beta-gallium sesquioxide (C2/m), beryllium-tin pair (BeGa–SnGa)
functional: PBE0
charge-state transition level (0/+1) referenced to the VBM: 1.21 eV

ordered W0.5Mo0.5Se2 (P-6m2), selenium vacancy (VSe), 2i site at (2/3, 1/3, 0.37)
functional: r²SCAN+rVV10 with HSE06 band edges
number of unpaired electrons (q = 0): 0.00
number of unpaired electrons (q = -1): 1